gas-phase reaction AlI → Al + I | PBE0-D3(BJ) (remark: not checked against measurements) | molar enthalpy of reaction at 298 K 353.6 kJ/mol | reaction entropy ΔS at T = 298 K and p = 1 bar 97 J/(mol K)
ZnInGaO4 (R3m), Ge on Ga's site, ordered model, charge +1 | DFT (r2SCAN) | on-site IFC of Ge (softest axis) 26.0 eV/Å² | on-site IFC of Ge (intermediate axis) 32.6 eV/Å² | largest eigenvalue of the on-site force-constant matrix of Ge 32.6 eV/Å²
β-phase Si3N4 (0001) surface with areal densities of 6.0 NH2/nm² and 6.0 NH/nm², band of the bend of NH bonded to two Si (the higher in wavenumber of 2 such; one mode per cell) at the reacting site before the step N-H* + Hf(NEtMe)4 → N-Hf(NEtMe)3* + HNEtMe, cell area 1.5 nm² | DFT (PBEsol) (remark: not checked against measurements; rough, from few k-points) | in-plane infrared intensity I_x + I_y per cell 240 km/mol
pristine W(110), full inhibitor layer of acetylacetone (enol) (bound by Hacac → C5H7O2* + ½ H2), 1.48 nm² supercell, coverage of 2.7 molecules/nm² | rev-vdW-DF2//r²SCAN+rVV10 (remark: r2SCAN+rVV10 missed its lab check on layers' densities and losses; this form may be reached only by further steps) | mean ΔE_r per molecule -2.88 eV | reaction energy of re-inserting the least stable molecule into the layer -2.56 eV
gas-phase reaction Hf(NMe2)2(OiPr)2 → Hf(NMe2)(OiPr)2 + NMe2 | a collision-limit estimate on ωB97M(2)//PBE0-D3(BJ) (remark: not checked against measurements) | upper-bound log10 k(p→∞) at 200 °C, with k in s⁻¹ -22.7 | upper-bound log10 k(p→∞) at 300 °C, with k in s⁻¹ -15.4 | upper-bound log10 k(p→∞) at 400 °C, with k in s⁻¹ -10.2
iridium (Ir) (Fm-3m), free-standing (100) slab, 0.39 nm thick,, number of atomic layers: 2, T: 300 K, transport axis: [011] | PBEsol on rescaled r²SCAN geometries (remark: not checked against measurements; the relaxation wasn't fully converged; functionals differ widely on its moments) | ballistic conductance normalised to width 12.3 G₀/nm | Sharvin conductance per unit cross section G_Sh/A 2.48 ×10¹⁵ S/m² | ballistic conductance per unit area relative to bulk 1.21 | fraction of bulk conductivity at the same constant scattering time 0.715
SiO2 (amorphous, surface OH: 4.1 nm⁻²), band of the Si-O stretch of OH bonded to Si (mixed with the bend of OH bonded to Si; motion of the slab's own bonds; the highest in wavenumber of 3 such; one mode per cell) at the reacting site after the step O-SiHCl2* + H2O → O-SiHCl(OH)* + HCl (earlier: SiHCl3 binds at O-H and loses Cl as HCl), cell area 1.5 nm² | r²SCAN+rVV10 (remark: such values missed their lab check in r2SCAN+rVV10; one small patch, and a learned potential made the glass; the product may have lower forms) | harmonic vibrational wavenumber ν̃ 1024 cm-1
gas-phase DEA reaction AuCl(CO) + e⁻ → Au(CO)⁻ + Cl | B2GP-PLYP-D3(BJ)//ωB97X-D3(BJ) (remark: not checked against measurements) | 0 K thermochemical limit for the reaction 2.96 eV